Simulation summary

Crystal; Space group; Case; Theory; Remark; Result
a free-standing (100) film of 6 cation layers cut from polar orthorhombic (Pca21) Hf0.5Zr0.5O2; -; polar axis c, Hf and Zr in alternate planes, at -1.5% biaxial strain, bare; HSE06 on r²SCAN+rVV10 geometries; not checked against measurements; "surface energy σ (mean of both faces, relative to the equally strained crystal) 1.46 J/m^2; energy with respect to strain-free monoclinic bulk (P21/c) 464.4 meV per cation; E_bulk(parent crystal, same strain) − E_bulk(monoclinic P21/c, unstrained) 88.5 meV per cation; E_vac(P+ face) − E_vac(P− face) -0.19 eV"
a free-standing (01-11) film of 6 cation layers cut from hexagonal (P-3m1) La2O3; -; indexed on a 3.9 × 3.9 × 6.1 Å cell, 2×1 cell, with 5 HF taken up on each face per 55 Å² cell; one-shot HSE06 on r²SCAN+rVV10 orbitals and geometries; not checked against measurements; "surface energy σ (mean of both faces, relative to the crystal and free HF at 0 K) -1.93 J/m^2; energy relative to the bulk hexagonal (P-3m1) phase and free HF at 0 K -549.9 meV per cation; binding energy per adsorbed HF relative to the pristine film (negative for favorable binding) -1.780 eV"
m-ZrO2 (010) slab in vacuum (P21/c, 6 cation layers); -; 2 NH3 adsorbed on each surface per 27 Å² cell; LDA on r²SCAN+rVV10 geometries; not checked against measurements; "surface energy σ (mean of both faces, relative to the crystal and free NH3 at 0 K) 0.33 J/m^2; energy with respect to the bulk monoclinic (P21/c) phase and isolated NH3 at 0 K 90.9 meV per cation; binding energy per adsorbed NH3 relative to the pristine film (negative for favorable binding) -1.049 eV"
free-standing (001) slab of tetragonal (P42/nmc) HfO2 with 6 cation layers; -; indices based on a 3.6 × 3.6 × 5.2 Å unit cell, bare surfaces; HSE06 on r²SCAN+rVV10 geometries; not checked against measurements; "surface energy σ (mean of both faces) 1.33 J/m^2; ΔE vs. bulk monoclinic (P21/c) 506.2 meV per cation; energy of the parent bulk crystal relative to the bulk monoclinic (P21/c) phase 154.7 meV per cation; absolute vacuum-level difference between the two surfaces 0.00 eV"
β-Ga2O3 film (C2/m phase, (-201) orientation, free-standing, 6 cation layers); -; 2×1 slab with HF adsorbed on both sides, 2 per 45 Å² on each, indexed to a 12.2 × 3.0 × 5.8 Å cell; r²SCAN on r²SCAN+rVV10 geometries; not checked against measurements; "surface energy σ (mean of both faces, relative to the crystal and free HF at 0 K) -0.21 J/m^2; energy relative to the bulk β (C2/m) phase and free HF at 0 K -49.9 meV per cation; binding energy per adsorbed HF relative to the pristine film (negative for favorable binding) -1.811 eV"
CuAl; C2/m; (100) surface, outer planes as cut: Al/Al/Cu/Cu at depths of 0.0/0.3/1.2/1.3 Å, axes: 12.1 × 4.1 × 6.9 Å; rev-vdW-DF2; not checked against measurements; "surface energy σ (at mid-range chemical potentials) 1.55 J/m^2; surface energy σ (Al-poor limit) 1.60 J/m^2; surface energy σ (Al-rich limit) 1.49 J/m^2"
NiSi2; -; (113) slab, fluorite structure, unreconstructed, terrace ending in a whole Si-Ni-Si layer, vicinal to (111), lowest-energy edge termination in PBEsol at midway chemical potentials, whose least coordinated atom is Si with 5 neighbours, stoichiometric; DFT-PBEsol; not checked against measurements; surface energy σ 1.51 J/m^2
NbAl3; I4/mmm; (213) surface, outer planes as cut: Al/Nb/Al/Al at depths of 0.0/0.4/0.7/1.1 Å, axes: 3.8 × 3.8 × 8.6 Å; r²SCAN+rVV10//rev-vdW-DF2; not checked against measurements; surface energy σ (at mid-range chemical potentials) 2.41 J/m^2
a free-standing (001) film of 6 cation layers cut from θ (C2/m) Al2O3; -; indexed on a 11.8 × 2.9 × 5.6 Å cell, at -2% biaxial strain, bare; r²SCAN on r²SCAN+rVV10 geometries; not checked against measurements; "surface energy σ (mean of both faces, relative to the equally strained crystal) 2.32 J/m^2; energy relative to the bulk α (corundum, R-3c) phase without strain 479.9 meV per cation; energy of the equally strained crystal that it was cut from relative to the bulk α (corundum, R-3c) phase without strain 84.3 meV per cation; absolute vacuum-level difference between the two surfaces 0.00 eV"
freestanding anatase-phase (I41/amd) TiO2 nanosheet with (001) faces and 6 cation layers; -; 2×2 surface unit cell, area 57 Å², H2O adsorbed on both sides, 1 on each; LDA on r²SCAN+rVV10 geometries; the same calculation in r2SCAN+rVV10 missed its lab check; "surface energy σ (mean of both faces, relative to the crystal and free H2O at 0 K) 0.84 J/m^2; binding energy per adsorbed H2O relative to the pristine film (negative for favorable binding) -1.720 eV"
free-standing fluorite-type CeO2 (Fm-3m) nanosheet with (110) faces and 8 cation layers; -; 6 H2O adsorbed on each surface per 42 Å² cell; PBEsol on r²SCAN+rVV10 geometries; the same calculation in r2SCAN+rVV10 missed its lab check; "surface energy σ (mean of both faces, relative to the crystal and free H2O at 0 K) -0.82 J/m^2; binding energy per adsorbed H2O relative to the pristine film (negative for favorable binding) -0.855 eV"
tetragonal MoSi2; I4/mmm; (100) slab, axes: 3.2 × 3.2 × 7.9 Å; optB88-vdW//rev-vdW-DF2; not checked against measurements; surface energy σ 2.65 J/m^2